Computed values

* monoclinic PdHf18Sn5O48 (space group No. 5): HSE06 theoretical band-gap energy 3.54 eV
* GeBr2 (space group Pnma): DD-r²SCANH with spin-orbit coupling theoretical band-gap energy 2.49 eV